DFT results

InAs(110) surface, no adsorbates or surface termination groups, reaction H2 → H* + H* (dissociative adsorption), surface cell area 1.57 nm²
functional: r²SCAN+rVV10
formed H-As bond length in the final state (FS): 1.52 Å
formed H-In bond length in the final state (FS): 1.73 Å